DFT results

Crystal; Space group; Method; Real part of the dielectric function at 633 nm; Absorptive part ε_2 of the complex permittivity for 633 nm light
TbRuGe; Pnma; r2SCAN; 2.6; 17
cubic V₄TaTi; F4̄3m; r2SCAN; 5.9; 43
monoclinic BiPt₂; C2/m; r2SCAN; -8.5; 24
orthorhombic AlPt₉La₂; Cmmm; r2SCAN; -5.0; 28
Sc2GeSe; Pmmn; r2SCAN; 5.7; 14
tetragonal Ni₂Ce₃B₂N₃; I4/mmm; r2SCAN; 3.1; 11
orthorhombic GaAuY; Pnma; r2SCAN; -1.9; 15
Zr2Ti5NbCo2; P4/mbm; r2SCAN; -2.3; 28
monoclinic TiSeS; P2/m; r2SCAN+rVV10; 2.2; 15
Ta5Nb7; Cmmm; r2SCAN; -2.4; 12
tetragonal Zn₁₂CuPd₃; P4/mmm; r2SCAN; -12; 13
Pt7BiSb2; I4/mmm; r2SCAN; -4.0; 24